Compound & System & Theory & Remark & Result \\
\hline
cubic scandium oxide & F$_{O}$–N$_{O}$, charge -1, C1 symmetry, local vibrational mode: the only one, mainly a stretch of Sc-N & DFT-r2SCAN & may lie within the host's longitudinal optical band & kinetic energy distribution (KED) fraction for the N atom in the defect 0.59; kinetic energy fraction of the mode localized on a Sc neighbor at 2.02 Å from the defect N 0.04; angle between ⟨111⟩ and the displacement of the defect N atom 13 degrees \\
amorphous In-Ga-Zn oxide (In:Ga:Zn = 3:2:1) & O atom (bonded to 2 In, 1 Ga and 1 Zn; 3.98 Å from the defect) at interstitial H (charge +1; as a hydroxyl; nearest metals Ga at 2.2 Å, Ga at 2.4 Å, Zn at 2.5 Å, In at 3.0 Å and In at 3.0 Å) & HSE06 on r2SCAN geometries & such values missed their lab check; a learned potential made the glass & oxygen-17 quadrupolar coupling C_Q -2.66 MHz \\